* gas-phase reaction TeH(SH) → Te + H2S: transition-state theory on ωB97M(2)//PBE0-D3(BJ) (remark: not checked against measurements; the products need a change of spin) log10 of the high-pressure-limit unimolecular rate constant k∞ in s⁻¹ at 200 °C -2.6, log10 of the high-pressure-limit unimolecular rate constant k∞ in s⁻¹ at 300 °C 0.1, log10 of the high-pressure-limit unimolecular rate constant k∞ in s⁻¹ at 400 °C 2.0
* gaseous OtBu⁺, singlet, rearranged, cation of: tert-butoxyl radical: ωB97X-D3(BJ) q_Hirshfeld(O) -0.01 e
* amorphous In-Ga-Zn oxide (In:Ga:Zn = 3:1:2), Zn atom (neighbours O at 1.91, 1.99, 2.06 and 2.18 Å; nearest metal Zn at 2.67 Å; 2.04 Å from the defect) at an O vacancy (charge +2; the missing O was bonded to 1 In, 2 Ga and 1 Zn; nearest metals Zn at 2.0 Å, In at 2.1 Å, Ga at 2.2 Å, Ga at 2.3 Å and In at 3.7 Å): r2SCAN (remark: such values missed their lab check; a learned potential made the glass; includes a lasting rearrangement of the glass) ⁶⁷Zn quadrupolar coupling constant C_Q -27.3 MHz, EFG asymmetry parameter η 0.67
* low-density amorphous InGaZnO₄ (mass density 5.53 g/cm³) containing an Cl_i defect, at a site where it rests at charge -1 as a chloride ion, with Cl bonded to Zn at 2.32 Å, Fermi level at the conduction band minimum, against ½Cl2: HISS (remark: a learned potential made the glass; not checked against measurements; one site in one model) defect formation energy E^f[X^q] for q = -1 -1.59 eV